DFT results

When CaLa2S2F4 (No. 139) is calculated with r²SCAN, the mean phonon frequency (Ca) is 207 cm-1, the mean phonon frequency (La) is 127 cm-1, the mean phonon frequency (S) is 231 cm-1 and the mean phonon frequency (F) is 250 cm-1.